| compound | space group | system | method | remark | result |
|---|---|---|---|---|---|
| monoclinic AsGaInN(010) | Cm | 5.5 Å thick | r²SCAN+rVV10 | - | electron affinity χ 4.3 eV |
| orthorhombic GeSi$_2$ | Pmna | V$_{Si}^{0}$ (next to 4 Si), 24 atoms/cell | DFT (r2SCAN) | - | average outward displacement of the defect's nearest neighbors -0.563 Å; largest displacement of a host atom 2.055 Å |
| Hf2TaSSe5 | - | sheet | DFT (LDA) | doubtful | work function φ 5.2 eV |
| LaPtAuGa2 | P4/nmm | - | PET-OMAD-S (machine-learned potential) | - | softest optical mode frequency at q = 0 (negative if unstable) 41.06 cm⁻¹ |
| SrTcO3 | Imma | neutral H interstitial, 30-atom cell | DFT (r2SCAN) | - | near-Fermi-level density of states (DOS, window half-width ≈ 0.4 eV) 0.575 states/eV per atom |
| CsF$_2$ | - | thin (001)-oriented layer, roughly 11 angstroms thick | DFT (PBEsol) | doubtful: the average over energy may be far from the value at the Fermi level itself, and can even change the other way | near-Fermi-level density of states (DOS, window half-width ≈ 0.2 eV) 0.957 states/eV per atom |
| monoclinic Ba$_2$Sb$_4$Sn$_2$Sr(010) | C2/m | 5.3 Å thick | hybrid DFT (HSE06) | doubtful: this k-mesh is coarse for a metal | E$_{vac}$ − E$_{VBM}$ 3.5 eV |
| rhombohedral Cu$_3$NbSeTe$_3$ | R3m | P$_{Se}$, substituted fraction x = 1/4 | DFT (r2SCAN) | - | lattice parameter along the a axis 8.262 Å; c 10.34 Å; ⟨d$_{NN}$⟩ (dopant site, 4-fold coordination) 2.316 Å; volumetric strain based on volume per atom -0.382 % |